DFT results

[PET-OMat-S (machine-learned potential)] CrAu3 in Pm-3m: average volume per atom = 17.4 Å³ per atom
[TPSS] MoIr in R3̄m (remark: doubtful: it includes the strain energy of another functional's geometry): energy difference ΔE with respect to the Pmma phase = 214.8 meV atom⁻¹
[r2SCAN] HfZrCu2Ga2 in P-6m2, P-6m2 order with 75% unlike pairs: ρ = 9.127 g/cm³, mean nearest-neighbour distance = 2.559 Å, unit-cell edge length a = 4.204 Å, lattice constant c = 25.50 Å
[r2SCAN] VPt₃Zn₂ in P4/mmm, +1.6% biaxial strain in the (001) plane: average volume per atom = 14.4 Å³ per atom
[LDA] Cd₃SnSe₃Te in Amm2 (remark: doubtful: it includes the strain energy of another functional's geometry): heat of formation = -0.37 eV/atom
[PBEsol] PbCd₄S₃Se₂ in R3m: heat of formation = -0.52 eV/atom
[PBEsol] Co₅In₂Ni in R3m, +2% biaxial strain in the (10-10) plane: density of states within about 0.2 eV of the Fermi energy = 1.087 states/eV per atom, electron spin polarization in an energy window around EF = -63.77 %, maximum local spin moment = 1.862 μB, total energy per atom referenced to zero strain = 6.607 meV atom⁻¹, mean in-plane stress (negative in compression) = 3.832 GPa
[r2SCAN+rVV10] ordered Sn₁.₅Ge₁.₅Cl₈ in P1: hole effective mass mh* harmonically averaged over directions = 1.312 m_e